First-principles data

free-standing (011) slab of antipolar orthorhombic (Pbca) HfO2 with 5 cation layers, hkl relative to a 10.0 Å × 5.2 Å × 5.0 Å cell, unpassivated; r²SCAN on r²SCAN+rVV10 geometries (remark: not checked against measurements; it may have no barrier to the lower form; only metastable); surface energy (mean of both faces): 1.93 J/m²; E − E(bulk monoclinic P21/c): 915.1 meV per cation; size of the vacuum-level shift from one face to the other: 0.00 eV
unsupported (110) nanosheet comprising 6 cationic layers of t-ZrO2 (P42/nmc), indices for (a, b, c) = (3.6, 3.6, 5.2) Å, 2 NH3(ads) per 26 Å² on each side; r²SCAN+rVV10 (remark: not checked against measurements; it may have no barrier to the lower form; only metastable); surface energy (mean of both faces, relative to the crystal and free NH3 at 0 K): 0.90 J/m²; relative energy ΔE taking the bulk m-phase (P21/c) and isolated NH3 at 0 K as zero: 308.5 meV per cation; binding energy per adsorbed NH3 relative to the pristine film (negative for favorable binding): -1.021 eV; E_rel with respect to the lowest minimum located for this film: 158 meV per cation
unsupported (101) nanosheet comprising 5 cationic layers of t-Hf0.5Zr0.5O2 (P42/nmc), orientation referred to a 3.6 Å × 3.6 Å × 5.2 Å cell, cation planes alternately Hf and Zr, peroxide formed by adding 1 O per 45 Å² to each face; r²SCAN+rVV10 (remark: not checked against measurements); surface energy (mean of both faces, relative to the crystal and free O2 at 0 K): 1.46 J/m²; relative energy ΔE taking the bulk m-phase (P21/c) and isolated O2 at 0 K as zero: 506.0 meV per cation; E_rel of the parent crystal (reference: bulk monoclinic P21/c): 94.9 meV per cation; adsorption energy per O atom as peroxide, relative to the bare film and O2 (negative if favorable): -0.130 eV; size of the vacuum-level shift from one face to the other: 0.01 eV; ionization potential change ΔI compared with the bare slab (bulk valence band top to vacuum level, both faces averaged): 0.61 eV